formula & symmetry & system & method & near-Fermi-level density of states (DOS, window half-width ≈ 0.4 eV) [states/eV per atom] \\
\hline
ZrSSe & Pmn2_1 & cell parameters taken from TiSSe & rVV10 & 0.180 \\